DFT results

Crystal  Space group  System  Functional  Volume per atom [A^3/atom]
rhombohedral ordered HgS0.2Se0.8  R3m  -2% uniaxial strain along [0001]  PBE  30
tetragonal ordered Hf0.5Zr0.5GeO4  I-4m2  -3% biaxial strain in the (001) plane  SevenNet-l3i5 (machine-learned potential)  12
rhombohedral ordered Mg0.2Zn0.8Se  R3m  -  PBE+D3  24
trigonal germanium(IV) selenide  P-3m1  -  vdW-DF-C09  22